When chlorine incorporated on the selenium sublattice in ordered Hg0.5Zn0.5S0.5Se0.5 (No. 160) (doped with 25% chlorine) is calculated with GGA-PBE, the a is 4.180 Å.
When ordered HgS0.5Te0.5 (No. 115) (at a (001) biaxial strain of -0.5%) is calculated with GGA-PBE, the a is 4.461 Å and the c-axis length is 6.347 Å.
We ran GGA-PBE on Fe substituting for Cu (site 4 of 5) in Cu4Zn (P-6m2) (12.5% Fe) and found that its a is 2.597 Å, its c-axis length is 21.09 Å, its mean dopant-site bond length (CN = 12) is 2.589 Å and its ΔV_atom/V_atom is -0.052 %.
We ran r²SCAN+D3(BJ) on tetradymite-type Bi2Se2Te and found that its a is 4.235 Å, its c-axis length is 29.78 Å, its calculated density is 7.575 g/cm³, its mean nearest-neighbour distance is 2.941 Å and its mean interlayer d-spacing is 9.927 Å. When it is measured, a = 4.218, c = 29.24 Å (tetradymite type) and the density is 7.94 g/cm³ (tetradymite structure, from X-ray cell).
When phosphorus incorporated on the nitrogen sublattice (site 2 of 2) in HfN3Ti2 (No. 71) (doped with 16.7% phosphorus) is calculated with GGA-PBE, the a is 3.137 Å, the b-axis lattice constant is 4.579 Å, the c-axis length is 9.597 Å, the mean dopant-site bond length (CN = 6) is 2.433 Å and the ΔV_atom/V_atom is 10.66 %.
When ordered SnS1.75Se0.25 (No. 6) is calculated with PBE+D3(BJ), the a is 6.387 Å, the b-axis lattice constant is 3.690 Å and the c-axis length is 11.71 Å.
We ran GGA-PBEsol on Nb2Si6V (No. 21) and found that its a is 4.676 Å, its b-axis lattice constant is 8.187 Å and its c-axis length is 6.487 Å.
When iodine incorporated on the selenium sublattice (site 3 of 3) in ordered SnS1.25Se0.75 (No. 6) (1/6 substitution) is calculated with PBE+D3(BJ), the a is 6.495 Å, the b-axis lattice constant is 3.758 Å, the c-axis length is 12.03 Å, the mean dopant-site bond length (CN = 3) is 3.034 Å and the ΔV_atom/V_atom is 2.889 %.
When manganese incorporated on the sodium sublattice in F2NaTl (No. 166) (1/7 substitution) is calculated with GGA-PBEsol, the a is 3.391 Å, the c-axis length is 19.31 Å, the mean dopant-site bond length (CN = 6) is 2.088 Å and the ΔV_atom/V_atom is -1.358 %.
When Al3FeNi3Zn (No. 99) is calculated with GGA-PBE, the a is 2.923 Å, the c-axis length is 11.24 Å, the calculated density is 6.538 g/cm³, the mean nearest-neighbour distance is 2.483 Å and the shortest interatomic distance d_min is 2.467 Å.
We ran GGA-PBEsol on tantalum incorporated on the titanium sublattice in As4Ni3Ti (No. 164) (1/4 substitution) and found that its a is 3.557 Å, its c-axis length is 10.65 Å, its mean dopant-site bond length (CN = 8) is 2.663 Å and its ΔV_atom/V_atom is 0.302 %.
When WMoS3Se (P3m1) is calculated with PBE+D3(BJ), the a is 3.182 Å and the c-axis length is 24.50 Å.
When carbon incorporated on the nitrogen sublattice (site 2 of 4) in ordered In0.75Ga0.25N (No. 156) (doped with 25% carbon) is calculated with GGA-PBE, the a is 3.476 Å, the c-axis length is 11.68 Å, the mean dopant-site bond length (CN = 4) is 2.223 Å and the ΔV_atom/V_atom is 1.616 %.
We ran GGA-PBEsol on tetragonal scheelite BiVO4 (I41/a) and found that its a is 5.112 Å and its c-axis length is 11.57 Å. When BiVO4 (I41/a) is measured, a = 5.147, c = 11.722 Å (tetragonal scheelite type).
We ran GGA-PBEsol on InScSe3 (P63/mmc) and found that its a is 4.307 Å, its c-axis length is 16.25 Å, its calculated density is 5.046 g/cm³, its mean nearest-neighbour distance is 2.643 Å and its shortest interatomic distance d_min is 2.487 Å.
We ran GGA-PBEsol on AlAs2BiGa2InSb (No. 6) and found that its a is 7.406 Å, its b-axis lattice constant is 4.275 Å and its c-axis length is 7.416 Å.